DFT results

We ran r2SCAN on the Ga_Al centre near the interface of Al2O3-capped GaN(0001) (interface 2, GaN (000-1) (N face)/amorphous Al2O3, d = 4.9 Å into the Al2O3, site bonded to 5 O atoms) (remark: one site in one model; one charge is only metastable; includes a wider rearrangement of the stack; the same calculation in HSE06 missed its lab check) and found that its transition level above valence band of GaN (0/-1) is 4.51 eV.

We ran HSE06 on Ga on Si's site near the interface of SiO2 on the polar faces of GaN (3.5 Å into the amorphous SiO2 from interface 1, the Ga face, (0001), of GaN against SiO2, at a site bonded to 4 O) (remark: one site in one model; this method missed its lab check) and found that its transition level above valence band of GaN (0/-1) is 0.53 eV, its transition level below conduction band of GaN (0/-1) is 2.68 eV, its transition level above valence band of amorphous SiO2 (0/-1) is 1.59 eV and its transition level below conduction band of amorphous SiO2 (0/-1) is 5.89 eV.

When a Si dangling bond (backed by three N) with Sb in place of the Si near the interface of Si3N4 on the polar faces of GaN (5.1 Å into the amorphous Si3N4 from interface 2, the N face, (000-1), of GaN against Si3N4) is calculated with r2SCAN (remark: one site in one model; one charge is only metastable; the same calculation in HSE06 missed its lab check), the transition level above valence band of GaN (-1/-2) is 2.78 eV.

When oxygen vacancy (V_O) in the vicinity of the HfO2/GaN(0001) interface (interface 2, GaN (000-1) (N face)/amorphous HfO2, d = 3.9 Å into the HfO2, site bonded to 4 Hf atoms) is calculated with HISS (remark: one site in one model; the defect moves or rebonds away from this site; a lower structure may be missing; the same calculation in HSE06 missed its lab check), the transition level above valence band of GaN (+2/0) is 3.93 eV.